DFT results

## BiSbTe<sub>3</sub> in #160, Te self-interstitial (Te<sub>i</sub>), at the allowed chemical potentials that minimize its formation energy
r2SCAN+rVV10 with HSE06 band edges results
remark: further charges may be stable
formation energy with the Fermi level at midgap: 1.78 eV

## chalcopyrite GaAs<sub>0.5</sub>P<sub>0.5</sub>, P on the As site (PAs), at the allowed chemical potentials that minimize its formation energy
r2SCAN with HSE06 band edges results
formation energy with the Fermi level at midgap: -0.02 eV